Simulation summary

LaTlInBiSe4 (space group P2/m)
functional: HSE06
calculated band gap: 0.62 eV

BeN2OZn3 (space group P4/mmm)
functional: LAK
calculated band gap: 0.00 eV

AlO2SY (space group P4mm)
functional: PBE0
calculated band gap: 5.46 eV

AlHg7 (space group Fm-3m)
functional: HISS
calculated band gap: 0.00 eV